Interstitial potassium (K_i) in ordered Mg0.5Zn0.5Se (space group P-4m2, no. 115) (alloy with an ordered atomic arrangement) was studied in DD-RSH-CAM, where its distance from the K atom to its nearest neighbour, Mg (charge +1) equals 2.79 Å and its distance from the K atom to its nearest neighbour, Se (charge 0) equals 2.87 Å.